First-principles data

compound & symmetry & method & plasma frequency [eV] & rms Fermi velocity [×10⁵ m/s] & resistivity times mean free path [×10⁻¹⁶ Ω m²] & lowest plasma frequency [eV] & highest plasma frequency [eV] & resistivity times mean free path along best axis [×10⁻¹⁶ Ω m²] \\
\hline
BiPd6 & R-3m, rhombohedral & r2SCAN meta-GGA & 4.51 & 4.99 & 13.3 & 2.83 & 5.14 & 10.5 \\
VAuAl & P4/nmm & r2SCAN meta-GGA & 4.03 & 4.53 & 15.7 & 1.51 & 4.82 & 11.2 \\
La2YBi3 & I4/mmm & r2SCAN+rVV10 & 1.34 & 4.94 & 139 & 1.31 & 1.41 & 125 \\
Co2NiZn8 & Immm, orthorhombic & r2SCAN meta-GGA & 4.10 & 5.89 & 18.2 & 2.71 & 5.24 & 12.0 \\